With PET-MAD-S 1.6+D3(BJ) (machine-learned potential), we obtain for cubic Al$_{4}$As$_{3}$P in P$\bar{4}$3m a shear modulus (Hill average) of 42.16 GPa, a Young's modulus (Hill average) of 106.0 GPa, a highest zone-centre vibration of the computed cell of 401.0 cm⁻¹, an energy of mixing from AlAs and AlP in the F-43m structure of 5.061 meV/atom, a Poisson's ratio (Hill average) of 0.257 and a Vickers hardness (empirical estimate) of 6.367 GPa.
Calculations on orthorhombic lanthanum yttrium aluminum oxide (LaY$_{2}$AlO$_{6}$) in Cmc2$_{1}$ with SevenNet-0 (machine-learned potential) yield a shear modulus (Hill average) of 51.31 GPa, a Young's modulus (Hill average) of 134.9 GPa, a highest zone-centre vibration of the computed cell of 706.8 cm⁻¹, an energy of mixing from La3AlO6 and Y3AlO6 in the Cmc21 structure of 8.208 meV/atom, a Poisson's ratio (Hill average) of 0.314 and a longitudinal speed of sound in a polycrystal of 6.060 km/s.
With MACE-MPA-0+D3(BJ) (machine-learned potential), we obtain for CdZn5S4Te2 in Cm a shear modulus (Hill average) of 23.00 GPa and a Young's modulus (Hill average) of 61.51 GPa.
With EAM (force field), we obtain for rhombohedral Fe-Cu-Al compound Fe$_{3}$Cu$_{3}$Al$_{2}$ in R$\bar{3}$m a shear modulus (Hill average) of 50.56 GPa, a Young's modulus (Hill average) of 134.2 GPa, an elastic constant C11 of 217.2 GPa, an elastic constant C12 of 96.30 GPa, an elastic constant C13 of 76.32 GPa and an elastic constant C33 of 228.2 GPa.
With PET-OMAD-S (machine-learned potential), we obtain for trigonal Au-Cu-Sn compound AuCuSn$_{2}$ in P$\bar{3}$m1 a shear modulus (Hill average) of 28.25 GPa, a Young's modulus (Hill average) of 76.31 GPa, an elastic constant C11 of 111.0 GPa, an elastic constant C12 of 72.60 GPa, an elastic constant C13 of 62.52 GPa and an elastic constant C33 of 151.8 GPa.
Calculations on Ta3Nb3Fe7 in R3m with SevenNet-l3i5 (machine-learned potential) yield a shear modulus (Hill average) of 66.70 GPa, a Young's modulus (Hill average) of 179.8 GPa, a highest zone-centre vibration of the computed cell of 312.7 cm⁻¹, an energy of mixing from Ta6Fe7 and Nb6Fe7 in the R-3m structure of 0.297 meV/atom, a Poisson's ratio (Hill average) of 0.348 and a longitudinal speed of sound in a polycrystal of 5.104 km/s.
With PET-OMat-S (machine-learned potential), we obtain for rhombohedral gallium sulfide (Ga$_{2}$S$_{3}$) in R$\bar{3}$c a shear modulus (Hill average) of 22.80 GPa, a Young's modulus (Hill average) of 62.63 GPa, an elastic constant C11 of 135.3 GPa, an elastic constant C12 of 74.86 GPa, an elastic constant C13 of 47.45 GPa and an elastic constant C33 of 136.2 GPa.
Calculations on orthorhombic hafnium zirconium carbide (Hf$_{4}$ZrC$_{5}$) in Immm with PET-MAD-S 1.6 (machine-learned potential) yield a shear modulus (Hill average) of 171.5 GPa, a Young's modulus (Hill average) of 406.5 GPa, a highest zone-centre vibration of the computed cell of 629.1 cm⁻¹, a Poisson's ratio (Hill average) of 0.185, a longitudinal speed of sound in a polycrystal of 6.245 km/s and a transverse speed of sound in a polycrystal of 3.883 km/s.
Calculations on orthorhombic Sr$_{3}$Ca$_{3}$Au$_{2}$ZnHg in Amm2 with PET-OMAD-S (machine-learned potential) yield a shear modulus (Hill average) of 14.33 GPa, a Young's modulus (Hill average) of 37.35 GPa, a highest zone-centre vibration of the computed cell of 162.2 cm⁻¹, an energy of mixing from Sr3Ca3Au2Hg2 and Sr3Ca3Au2Zn2 in the Amm2 structure of 0.673 meV/atom, a Poisson's ratio (Hill average) of 0.303 and a longitudinal speed of sound in a polycrystal of 2.959 km/s.
With PET-OMat-S (machine-learned potential), we obtain for monoclinic Ag$_{2}$CuNiAu$_{4}$Sn$_{4}$ in C2/m a shear modulus (Hill average) of 18.01 GPa, a Young's modulus (Hill average) of 50.04 GPa, a highest zone-centre vibration of the computed cell of 171.8 cm⁻¹, an energy of mixing from AgCuAu2Sn2 and AgNiAu2Sn2 in the Cmcm structure of 2.939 meV/atom, a Poisson's ratio (Hill average) of 0.389 and a longitudinal speed of sound in a polycrystal of 2.976 km/s.
With DFT (PBEsol), we obtain for tetragonal cesium silver oxide (CsAgO) in I4/mmm a shear modulus (Hill average) of 8.97 GPa, a Young's modulus (Hill average) of 23.99 GPa, an elastic constant C11 of 40.63 GPa, an elastic constant C12 of 17.17 GPa, an elastic constant C13 of 14.74 GPa and an elastic constant C33 of 46.20 GPa.
Calculations on monoclinic Mn-Fe-Co compound MnFe$_{2}$Co in P2/m with MEAM (force field) yield a shear modulus (Hill average) of 66.93 GPa and a Young's modulus (Hill average) of 178.7 GPa.
With DFT (PBEsol), we obtain for MgZnGeS4 in Imma a shear modulus (Hill average) of 23.87 GPa, a Young's modulus (Hill average) of 64.72 GPa, a Poisson's ratio (Hill average) of 0.356, a longitudinal speed of sound in a polycrystal of 5.470 km/s, a transverse speed of sound in a polycrystal of 2.589 km/s and an elastic Debye temperature of 323.0 K.
Calculations on CdI2-type MgI$_{2}$ with r2SCAN+D3(BJ) yield a shear modulus (Hill average) of 10.36 GPa, a Young's modulus (Hill average) of 25.95 GPa, an elastic constant C11 of 50.78 GPa, an elastic constant C12 of 14.52 GPa, an elastic constant C13 of 5.84 GPa and an elastic constant C33 of 20.91 GPa.
With PET-OMat-S (machine-learned potential), we obtain for tetragonal Fe$_{2}$Co$_{6}$PdPtNi$_{6}$ in I$\bar{4}$2m a shear modulus (Hill average) of 84.61 GPa, a Young's modulus (Hill average) of 218.9 GPa, a highest zone-centre vibration of the computed cell of 268.5 cm⁻¹, an energy of mixing from FeCo3PtNi3 and FeCo3PdNi3 in the P-4m2 structure of -1.682 meV/atom, a Poisson's ratio (Hill average) of 0.293 and a longitudinal speed of sound in a polycrystal of 5.366 km/s.
Calculations on InGaSb2 in P3m1 with DFT (PBEsol) (remark: doubtful) yield a shear modulus (Hill average) of 24.14 GPa, a Young's modulus (Hill average) of 61.62 GPa, an elastic constant C11 of 79.78 GPa, an elastic constant C12 of 30.96 GPa, an elastic constant C13 of 23.56 GPa and an elastic constant C33 of 98.53 GPa.